First-principles data

Within RPBE on rescaled r2SCAN geometries, one S atom captured by the Co monovacancy in CoSi (P2_13, cubic) (S with 3 Co and 5 Si neighbors) (remark: not checked against measurements; the small cell strains the interstitial, raising its energy) is found to have a vacancy trapping energy of interstitial sulfur neglecting zero-point energy (positive when trapping is favorable) of 2.98 eV and an E_b(S–vacancy) for interstitial S (positive = bound, incl. r²SCAN ZPE) of 3.01 eV.
The S–vacancy complex in Co (Fm-3m, cubic) (FM order, CN(S–Co) = 12) was studied in r2SCAN on rescaled RPBE geometries (remark: not checked against measurements; this functional tends to overestimate metals' moments), where its vacancy trapping energy of interstitial sulfur neglecting zero-point energy (positive when trapping is favorable) equals 3.55 eV.